DFT results

| formula | space group | functional | cell volume per atom [Å^3/atom] |
|---|---|---|---|
| Ga₃CdCa | F222, No. 22 | DFT (r2SCAN) | 21 |